AuCu$_{2}$Bi$_{3}$ (space group P-3m1) by LDA -> density of states within about 0.4 eV of the Fermi level 0.430 states/eV per atom
Heusler TiRu$_{2}$Al, Si substitutional on Al (Si$_{Al}$), substitution level 1/8 by LDA (remark: doubtful) -> density of states within about 0.4 eV of the Fermi level 0.657 states/eV per atom
Ag$_{5}$SnPbO$_{6}$ (space group P312) by r²SCAN+rVV10 -> density of states within about 0.4 eV of the Fermi level 0.115 states/eV per atom
RhCd$_{2}$ (space group P4/mmm), with -0.8% equibiaxial strain applied parallel to (001) by LDA -> density of states within about 0.4 eV of the Fermi level 0.368 states/eV per atom
CSi$_{5}$ (space group C2/m) by r2SCAN -> density of states within about 0.4 eV of the Fermi level 0.120 states/eV per atom
Mo (space group Im-3m), substitutional Mn dopant (Mn$_{Mo}$), substitution level 1/32 by LAK (remark: doubtful: the cells may be in different spin or electronic states, so their differences needn't come from the stated change) -> density of states within about 0.4 eV of the Fermi level 0.500 states/eV per atom, spin polarisation near the Fermi level 4.02 %, net spin moment of the cell 2.359 μB, largest spin moment on one atom 3.563 μB
Co$_{3}$NiB$_{2}$ (space group Cmmm), Cu substitutional on Co (Cu$_{Co}$) (site 3 of 3), substitution level 1/18 by PBEsol -> density of states within about 0.4 eV of the Fermi level 0.942 states/eV per atom, spin polarisation near the Fermi level -34.81 %, net spin moment of the cell 13.49 μB, largest spin moment on one atom 1.033 μB
TaWMo$_{2}$S$_{8}$ (space group Pmm2), neutral antisite Ta on the Mo sublattice (Ta$_{Mo}$) (site 1 of 2), 24-atom supercell by r²SCAN+rVV10 -> density of states within about 0.4 eV of the Fermi level 0.285 states/eV per atom
Ba2HfTaO6 (space group P4/mmm) by PBEsol -> density of states within about 0.4 eV of the Fermi level 0.186 states/eV per atom
GaAl5N4As2 (space group P3m1), Si substituting for N (site 1 of 4), 1 in 16 by PBE+D3(BJ) -> density of states within about 0.4 eV of the Fermi level 0.109 states/eV per atom
Nb3S4 (space group P63/m), Se substituting for S (6-fold site), 1 in 16 by GFN1-xTB (tight binding) -> density of states within about 0.4 eV of the Fermi level 0.754 states/eV per atom
LiCo6P4 (space group P-6m2), Te substituting for P (9-fold site), 25% Te by LDA -> density of states within about 0.4 eV of the Fermi level 0.653 states/eV per atom
MoSiC$_{2}$ (space group P6$_{3}$mc), neutral vacancy on the C sublattice (V$_{C}$) (next to 3 Mo and 1 Si), 32-atom supercell by PBEsol -> density of states within about 0.4 eV of the Fermi level 0.478 states/eV per atom
Ti (space group Cmcm) by r2SCAN -> density of states within about 0.4 eV of the Fermi level 1.022 states/eV per atom
Si3CGe2 (space group P3m1), neutral C vacancy, 24-atom cell by r2SCAN -> density of states within about 0.4 eV of the Fermi level 0.171 states/eV per atom
LiPdGa$_{2}$ (space group Fm-3m), neutral vacancy on the Pd sublattice (V$_{Pd}$), 32-atom supercell by PBEsol -> density of states within about 0.4 eV of the Fermi level 0.264 states/eV per atom
CaHfCu$_{7}$Hg$_{3}$ (space group Pm), Ag substitutional on Cu (Ag$_{Cu}$) (site 1 of 7), 7.14% Ag-doped by PBEsol -> density of states within about 0.4 eV of the Fermi level 0.463 states/eV per atom
Mn$_{2}$NiAuSb$_{2}$ (space group R3m), neutral vacancy on the Mn sublattice (V$_{Mn}$) (4-fold site), 24-atom supercell by r2SCAN -> density of states within about 0.4 eV of the Fermi level 0.275 states/eV per atom, spin polarisation near the Fermi level 43.53 %, net spin moment of the cell 29.73 μB, largest spin moment on one atom 4.036 μB
LaIrSi3 (space group I4mm), neutral La vacancy, 25-atom cell by r2SCAN -> density of states within about 0.4 eV of the Fermi level 0.315 states/eV per atom
Hf$_{2}$Se$_{3}$Te (space group P3m1) by r2SCAN -> density of states within about 0.4 eV of the Fermi level 0.285 states/eV per atom
BeCd$_{2}$ (space group C2/c) by WC -> density of states within about 0.4 eV of the Fermi level 0.268 states/eV per atom
NbMo$_{3}$Se$_{8}$ (space group Pmm2) by GFN1-xTB (tight binding) (remark: doubtful: it relaxed to a cell whose proportions differ from the given one's by over 8%) -> density of states within about 0.4 eV of the Fermi level 0.318 states/eV per atom
Lu$_{4}$Se$_{3}$S (space group Pm-3m) by r2SCAN -> density of states within about 0.4 eV of the Fermi level 0.411 states/eV per atom, highest zone-centre vibration of the computed cell 236.1 cm⁻¹, energy of mixing from LuS and LuSe in the Fm-3m structure 20.31 meV/atom
WGeSi (space group I4mm) by WC (remark: doubtful: the average over energy may be far from the value at the Fermi level itself, and can even change the other way) -> density of states within about 0.4 eV of the Fermi level 0.198 states/eV per atom